formula  symmetry  method  result
Sc8Sb3PTe4  R-3m  r²SCAN  nearest neighbours (Sc–P) 2.67 Å; nearest neighbours (Sc–Sb) 2.86 Å; nearest neighbours (Sc–Te) 2.97 Å
AlCr3VS8  R3m  r²SCAN  nearest neighbours (Al–S) 2.26 Å; nearest neighbours (V–S) 2.26 Å; nearest neighbours (Cr–S) 2.34 Å
C16H15N3OS  P-1  r²SCAN+rVV10  nearest neighbours (H–N) 1.04 Å; nearest neighbours (C–H) 1.08 Å; nearest neighbours (C–N) 1.30 Å; nearest neighbours (C–O) 1.36 Å; nearest neighbours (C–C) 1.39 Å; nearest neighbours (C–S) 1.67 Å
Ni3Ge  I4/mmm  r²SCAN  nearest neighbours (Ni–Ge) 2.48 Å; nearest neighbours (Ni–Ni) 2.48 Å
Li2CrPoO6  R3  r²SCAN  nearest neighbours (Cr–O) 1.65 Å; nearest neighbours (Li–O) 1.95 Å; nearest neighbours (Po–O) 2.03 Å
Tl2TiI4Cl2  C2/m  r²SCAN+rVV10  nearest neighbours (Ti–Cl) 2.28 Å; nearest neighbours (Ti–I) 2.78 Å; nearest neighbours (Tl–Cl) 3.35 Å
Cu2MgO4  R3m  r²SCAN  nearest neighbours (Cu–O) 1.91 Å; nearest neighbours (Mg–O) 1.93 Å
PdAu6Zn8  R-3  r²SCAN  nearest neighbours (Au–Zn) 2.55 Å; nearest neighbours (Pd–Au) 2.81 Å
Tb3Cu4Sn4  Immm  r²SCAN  nearest neighbours (Cu–Cu) 2.58 Å; nearest neighbours (Cu–Sn) 2.61 Å; nearest neighbours (Tb–Sn) 3.04 Å
Sc6Pt5Sn  P2/m  r²SCAN  nearest neighbours (Sc–Pt) 2.74 Å; nearest neighbours (Sc–Sn) 2.94 Å
C20H30MnN16O4S2  P-1  r²SCAN+rVV10  nearest neighbours (C–H) 1.08 Å; nearest neighbours (C–N) 1.18 Å; nearest neighbours (O–N) 1.22 Å; nearest neighbours (C–S) 1.62 Å; nearest neighbours (Mn–N) 2.16 Å
CuAg14Zn  Amm2  r²SCAN  nearest neighbours (Cu–Ag) 2.78 Å; nearest neighbours (Ag–Zn) 2.79 Å; nearest neighbours (Ag–Ag) 2.84 Å